crystal, system, method, remark, result
amorphous SiO₂ with an OH coverage of 4.1 nm⁻², "etch step (*O)3Si(OH) + HF(g) + HF(g) → (*O)3SiF + HF(g) + H2O(g) (HF replacing OH, with a second HF as the proton's relay), four-coordinate silicon site, initial bond distances to oxygen 1.59, 1.61, 1.64 and 1.65 Å, 1.45 nm² cell", transition-state theory on rev-vdW-DF2//r2SCAN+rVV10, "r2SCAN+rVV10 missed its lab check on barriers; one patch of a glass that a learned potential made; one site of one small amorphous model; the products lie above the transition state; the surface is metastable, as it has a lower form", "log10 of the rate constant of crossing the barrier in s⁻¹ (from the adsorbed state, 25 °C) -8.6; log10 of the rate constant of crossing the barrier in s⁻¹ (from the adsorbed state, 250 °C) 0.2; log10 of the rate constant of crossing the barrier in s⁻¹ (from the adsorbed state, 600 °C) 4.9"
LaF₃ (0001), "ligand transfer F* + Al(CH3)2(OCH3) → OCH3* + AlF(CH3)2, which hands OCH3 to a top La atom (originally bonded to 9 F), surface unit cell of 1.33 nm²", transition-state theory on RPBE//r2SCAN+rVV10, r2SCAN+rVV10 missed its lab check on barriers; a higher saddle may lie on the way; a lower path may exist; other bonds change too, "log10 of the rate constant of crossing the barrier in s⁻¹ (from the adsorbed state, 150 °C) -0.5; log10 of the rate constant of crossing the barrier in s⁻¹ (from the adsorbed state, 250 °C) 1.9; log10 of the rate constant of crossing the barrier in s⁻¹ (from the adsorbed state, 350 °C) 3.6"